Computed values

Crystal  Case  Functional  Remark  Result
hydrogen-terminated Si(001)-2×1 surface, in-plane strain −1.5% (positive = tensile)  reaction SiH4(g) + H* → SiH3* + H2(g) (exchange with a surface group; the molecule's Si atom gives one of its own H atoms to the leaving group, and takes the surface's) at a surface Si atom, 2.29 nm² surface cell  ωB97M-V//r²SCAN+rVV10  not checked against measurements  transition-state energy relative to the adsorbed state 2.56 eV; apparent activation energy (TS relative to the separated reactants) 2.31 eV; reverse barrier from the adsorbed products 2.45 eV; max(E$_j$ − E$_i$) over all states i and later states j of the reaction path, including the desorbed state 2.56 eV
bare α-quartz SiO2(0001), closed by siloxane bridges  reaction Hf(NEtMe)4 → Hf(NEtMe)3* + NEtMe* (dissociative adsorption), 1.44 nm² surface cell  rev-vdW-DF2//r²SCAN+rVV10  r2SCAN+rVV10 missed its lab check on barriers; may be largely strain  transition-state energy relative to the adsorbed state 3.10 eV; apparent activation energy (TS relative to the separated reactants) 2.43 eV; reverse barrier 0.03 eV; overall reaction barrier, maximum energy rise from any state to a subsequent state 3.10 eV